DFT results

1. CdTiO3 (space group Pnma), uniaxially strained by +1.6% along [001], zero transverse strain: r²SCAN median energy of optical transitions 5.412 eV, E(ε) − E(0) 2.733 meV atom⁻¹, axial stress under uniaxial loading (tensile positive) 5.341 GPa